With r2SCAN+rVV10, we obtain for Mg₂(PO₄)Cl (#33) a bulk modulus of 85 GPa.
Calculations on FeZr₁₁Sn₄O₃₂ (#1) with DFT (r2SCAN) yield a bulk modulus of 194 GPa.
Calculations on Ho₂GaSi (#11) with DFT (PBEsol) yield a bulk modulus of 87 GPa.
With DFT (r2SCAN), we obtain for Li₄Ag₄In (#139) a bulk modulus of 51 GPa.
With DFT (r2SCAN), we obtain for Ta₅GaGe₂ (#140) a bulk modulus of 206 GPa.
Calculations on LaAl₄ (#139) with r2SCAN+rVV10 yield a bulk modulus of 74 GPa.
Calculations on Sc₃Hf₅N₈ (#166) with DFT (PBEsol) yield a bulk modulus of 256 GPa.
With DFT (r2SCAN), we obtain for Au5Sn (R32) a bulk modulus of 130 GPa.